Simulation summary

r2SCAN run on CaPdIrO₆ in P3̄1c finished: rms displacement at 298 K (Ca, c) = 0.078 Å, rms displacement at 298 K (Ca, perpendicular to c) = 0.088 Å, rms displacement at 298 K (Pd, c) = 0.077 Å, rms displacement at 298 K (Pd, perpendicular to c) = 0.058 Å, rms displacement at 298 K (Ir, c) = 0.079 Å, rms displacement at 298 K (Ir, perpendicular to c) = 0.058 Å
r2SCAN run on FeCo₆Al₅ in Cmmm finished: rms displacement at 298 K (Fe, a) = 0.059 Å, rms displacement at 298 K (Fe, b) = 0.059 Å, rms displacement at 298 K (Fe, c) = 0.057 Å, rms displacement at 298 K (Co, a) = 0.060 Å, rms displacement at 298 K (Co, b) = 0.060 Å, rms displacement at 298 K (Co, c) = 0.058 Å
r2SCAN run on Na₄UO₅ in I4/m finished: rms displacement at 298 K (Na, c) = 0.092 Å, rms displacement at 298 K (Na, perpendicular to c) = 0.119 Å, rms displacement at 298 K (U, c) = 0.059 Å, rms displacement at 298 K (U, perpendicular to c) = 0.072 Å, rms displacement at 298 K (O, c) = 0.087 Å, rms displacement at 298 K (O, perpendicular to c) = 0.092 Å
r2SCAN run on K₂ZnSi₂O₆ in C222₁ finished: rms displacement at 298 K (Si, a) = 0.090 Å, rms displacement at 298 K (Si, b) = 0.082 Å, rms displacement at 298 K (Si, c) = 0.073 Å, rms displacement at 298 K (O, a) = 0.113 Å, rms displacement at 298 K (O, b) = 0.108 Å, rms displacement at 298 K (O, c) = 0.105 Å
r2SCAN run on BaGeTeO₆ in P6̄c2 finished: rms displacement at 298 K (O, c) = 0.093 Å, rms displacement at 298 K (O, perpendicular to c) = 0.085 Å
r2SCAN run on TlPrMo2O8 in P4/nnc finished: rms displacement at 298 K (Tl, c) = 0.169 Å, rms displacement at 298 K (Tl, perpendicular to c) = 0.172 Å, rms displacement at 298 K (Pr, c) = 0.080 Å, rms displacement at 298 K (Pr, perpendicular to c) = 0.082 Å, rms displacement at 298 K (Mo, c) = 0.079 Å, rms displacement at 298 K (Mo, perpendicular to c) = 0.089 Å
r2SCAN run on monoclinic wolframite-type CuWO4 in P2/c finished: rms displacement at 298 K (Cu, a) = 0.077 Å, rms displacement at 298 K (Cu, b) = 0.066 Å, rms displacement at 298 K (Cu, c) = 0.088 Å, rms displacement at 298 K (W, a) = 0.067 Å, rms displacement at 298 K (W, b) = 0.057 Å, rms displacement at 298 K (W, c) = 0.059 Å
r2SCAN run on CaAl₂Se₂S₂ in Cccm finished: rms displacement at 298 K (Ca, a) = 0.143 Å, rms displacement at 298 K (Ca, b) = 0.116 Å, rms displacement at 298 K (Ca, c) = 0.134 Å, rms displacement at 298 K (Al, a) = 0.081 Å, rms displacement at 298 K (Al, b) = 0.110 Å, rms displacement at 298 K (Al, c) = 0.111 Å